Simulation summary

We ran HSE06 on Ti₂RuAu(110) surface (space group P4/mmm, no. 123) (thickness t = 4.3 Å) and found that its workfunction is 4.19 eV.

When BiAs₃Se₆(100) surface (space group P2₁/m, no. 11) (thickness t = 21.9 Å) is calculated with EV93, the calculated lowest direct band-gap energy E_dir is 0.611 eV.

When Zr substituting for Ag in AgGaTe2 (space group I-42d) (1 in 8) is calculated with HSE06 (remark: doubtful), the net spin magnetization integrated over the cell is 1 μB.

We ran r2SCAN on Sb substituting for P (6-fold site) in SrHfP2 (space group R3m) (1 in 14) and found that its ΔE_sub is 1.49 eV.

When the (110) surface of Fe6Co (space group I4/mmm) (9.9 Å film) is calculated with PBEsol, the surface energy σ is 2.88 J/m^2.

We ran PBEsol on Mg₂Rh₂Al (space group P4/mbm, no. 127) and found that its single-crystal elastic constant C33 is 150.9 GPa, its single-crystal elastic constant C44 is 47.46 GPa, its Poisson's ratio νH in the Hill approximation is 0.301, its polycrystalline longitudinal sound velocity is 5.660 km s⁻¹, its transverse wave speed cT in a polycrystalline solid is 3.019 km s⁻¹ and its Debye temperature (elastic) is 396.4 K.

When Se substituting for O in AsOF (space group P21) (25% Se) is calculated with DD-RSH-CAM+SOC, the calculated maximum gap around the Fermi energy is 5.445 eV and the calculated energy gap between occupied and unoccupied states is 5.445 eV.

When Hg_In (next to 2 N) in In₅NAs₄ (space group Imm2, no. 44) (1 in every 15 substituted) is calculated with BLYP, the N(E) within ~0.4 eV of EF is 0.270 states/eV per atom.

When La₂Ni₂O₅ (space group P4₂/m, no. 84) is calculated with LDA+U, the average volume per atom is 12.4 Å^3/atom.

We ran v2-sregTM on neutral V_Mo in NbMoPt₂Al₄ (space group Pmm2, no. 25) (32-atom supercell) and found that its N(E) within ~0.4 eV of EF is 0.566 states/eV per atom.

When Ga₃N₂As (space group P6₃mc, no. 186) is calculated with LAK, the calculated energy gap between occupied and unoccupied states is 0.000 eV.

When a sheet of Hf4ZrSe8Te2 (space group Cm) (1 layer) is calculated with r2SCAN+D3(BJ), the ionisation energy is 5.19 eV.

When a (110) film of Sc4Ru3Si (about 9 Å thick (on the ordered crystal's own axes)) is calculated with HSE03, the calculated energy gap is 0.00 eV.

We ran r2SCAN on a neutral Se vacancy (site 1 of 2) in Zn8S5Se2Te (space group P3m1) (48-atom cell) and found that its avg. 1NN radial relaxation around the defect (+ outward, − inward) is -0.321 Å and its maximum host-atom displacement is 0.656 Å.

We ran HSE03 on MnRh₅In₄(110) surface (space group P4/mmm, no. 123) (thickness t = 8.9 Å) and found that its workfunction is 4.51 eV.

When TaMo(110) surface (space group I4/mmm, no. 139) (thickness t = 11.2 Å) is calculated with r2SCAN, the workfunction is 4.02 eV.

We ran r2SCANh on N substituting for O (2-fold site) in NiV2O6 (space group Amm2) (16.7% N) and found that its net spin magnetization integrated over the cell is 3 μB and its maximum local spin moment is 1.762 μB.

We ran HSE12 on neutral Au_Ag (next to 7 Ag, 2 Au and 2 Sn) in Au₃Ag₇Sn (space group P3m1, no. 156) (33-atom supercell) and found that its N(E) within ~0.4 eV of EF is 0.225 states/eV per atom.

When a two-dimensional structure of ScInS₃ (space group P2₁/m, no. 11) (2 ML) is calculated with LDA, the calculated energy gap is 1.68 eV.

We ran LDA on BaWFeP₂(100) surface (space group I4̄m2, no. 119) (thickness t = 5.8 Å) and found that its workfunction is 3.82 eV.

When Y₂Ir₃Rh (space group R3̄m, no. 166) is calculated with MACE-MPA-0 (machine-learned potential), the formation energy per atom is -0.79 eV atom⁻¹.

When the (010) surface plane of Li₂O (dilithium oxide) (space group Pnma, no. 62) (thickness t = 4.6 Å) is calculated with optB88-vdW, the ionisation energy is 3.94 eV.

When MgPt₅Zn₄(101) surface (space group P4/mmm, no. 123) (thickness t = 8.5 Å) is calculated with HSE06 (remark: doubtful: it includes the strain energy of another functional's geometry), the surface energy σ is 1.79 J/m^2.

We ran r2SCAN+rVV10 on Si₄SeS₃ (space group P1, no. 1) and found that its average distance between S and its 2 nearest neighbours is 2.157 Å.

We ran r2SCAN on Ta₄WCr(110) surface (space group P4/mmm, no. 123) (thickness t = 6.7 Å) and found that its mean distance to the closest neighbouring atom is 2.664 Å, its slab thickness between the outermost nuclei is 4.468 Å and its closest atom–atom distance is 2.583 Å.

We ran AM05 on a neutral Fe vacancy in FeAl3Si2 (space group I4cm) (24-atom cell) and found that its N(E) within ~0.4 eV of EF is 0.343 states/eV per atom.

When neutral Ti_Mg in MgTi₄N₅ (space group Immm, no. 71) (50-atom supercell) is calculated with r2SCAN, the N(E) within ~0.4 eV of EF is 0.324 states/eV per atom.

When Au_Sc in CrB-type scandium monosilicide (space group Cmcm, no. 63) (1 in every 14 substituted) is calculated with BLYP (remark: doubtful: it includes the strain energy of another functional's geometry), the ΔE_sub is 2.05 eV.

We ran r2SCAN on Y₂HfN₃(112̄0) surface (space group P3̄m1, no. 164) (thickness t = 10.0 Å) and found that its workfunction is 2.89 eV.

We ran SCAN+rVV10 on Li5RuO4 (space group C2/m) and found that its net magnetic moment μ is 0.30 Bohr magnetons per atom.

When TaNbC (space group P3m1, no. 156) is calculated with HSE06 (remark: doubtful), the average vF is 4.422 10⁵ m/s.

When MgHfZrPd(110) surface (space group P4mm, no. 99) (thickness t = 9.2 Å) is calculated with r2SCAN, the mean distance to the closest neighbouring atom is 2.800 Å, the slab thickness between the outermost nuclei is 7.073 Å and the closest atom–atom distance is 2.693 Å.